HSE06@PBE gives MgAu2F12 (No. 115) a calculated smallest valence-to-conduction band gap at the same k-point of 3.585 eV.

r2SCAN+rVV10 predicts that Pb3CdSe4 (No. 38) (cell parameters taken from Pb3CdS4) has a calculated smallest valence-to-conduction band gap at the same k-point of 0.726 eV.

DFT-HSE06 predicts that SiSb4Te7 (P-3m1) (+2.4% biaxial strain in the (0001) plane, other dimensions held) has a calculated smallest valence-to-conduction band gap at the same k-point of 0.579 eV.

DFT-PBEsol gives PbTe2 (No. 205) (remark: doubtful: the gap is so narrow that the bands may be crossed or inverted) a calculated smallest valence-to-conduction band gap at the same k-point of 0.409 eV.

TASK predicts that AsS (No. 15) (under an applied pressure of 6 GPa) has a calculated smallest valence-to-conduction band gap at the same k-point of 1.848 eV.

DD-r2SCANH predicts that Na3ClI2 (No. 44) has a calculated smallest valence-to-conduction band gap at the same k-point of 6.430 eV.

HSE06+D3 gives C2F6Se (P21/m) (at 4.5 GPa) a calculated smallest valence-to-conduction band gap at the same k-point of 4.448 eV.

evGW0@PBEsol gives SrSn3Ti4O12 (No. 38) a calculated smallest valence-to-conduction band gap at the same k-point of 3.530 eV.

evGW0@r2SCAN predicts that La2Zr2O7 (No. 12) has a calculated smallest valence-to-conduction band gap at the same k-point of 6.099 eV.

evGW@r2SCAN gives Ge2S3H2 (No. 148) (biaxial ε∥ = -1.5%, (0001) plane) a calculated smallest valence-to-conduction band gap at the same k-point of 5.281 eV.

HSE12 predicts that CSe2 (No. 167) has a calculated smallest valence-to-conduction band gap at the same k-point of 3.670 eV.

TASK gives N3Cl (Cmc21) (at 4 GPa) a calculated smallest valence-to-conduction band gap at the same k-point of 2.739 eV.

CAM-B3LYP predicts that NaMg2AlSeS3 (No. 8) (biaxial ε∥ = +1%, (010) plane) has a calculated smallest valence-to-conduction band gap at the same k-point of 6.974 eV.

TASK gives Cd5BeS3Te3 (No. 8) (biaxial ε∥ = -2.4%, (001) plane) a calculated smallest valence-to-conduction band gap at the same k-point of 1.996 eV.

DFT (LDA) predicts that C7H8S (No. 4) (biaxial ε∥ = +3.6%, (010) plane) has a calculated smallest valence-to-conduction band gap at the same k-point of 3.267 eV.

HSE06+D3(BJ) predicts that CN2OSe2 (P212121) has a calculated smallest valence-to-conduction band gap at the same k-point of 2.347 eV.